Calculated properties

DFT-LDA gives half-Heusler TiCoSb (under uniaxial strain of -1.2% in the [110] direction) an energy relative to the unstrained cell of 1.534 meV/atom and a uniaxial stress, positive in tension of -2.528 GPa. PET-OMat-S (machine-learned potential) predicts that Zr4Mo5Fe3 [C2/m] (-1% uniaxial strain along [010]) has a volume of 16.7 Å³ per atom. LAK predicts that Sn2ZnO3 [C2/m] has a volume of 17.1 Å³ per atom. DFT (PBEsol) predicts that CaZn3O4 [Amm2] has a bulk modulus of 110 GPa. MACE-MPA-0 (machine-learned potential) predicts that LaIr3 [R-3m] (under uniaxial strain of +1% in the [1-100] direction) has a volume of 18.9 Å³ per atom. SevenNet-l3i5 (machine-learned potential) predicts that InGaSb2 [P3m1] has a formation energy of -0.11 eV per atom. DFT (PBE) gives ScInN2 [P3m1] a mean electronic relative permittivity of 6.827 and a long-wavelength refractive index (mean over directions) of 2.613. PET-OMat-S (machine-learned potential) predicts that Ag2In3 [C2/m] (remark: doubtful: it relaxed to a cell whose proportions differ from the given one's by over 8%) has a volume of 22.9 Å³ per atom.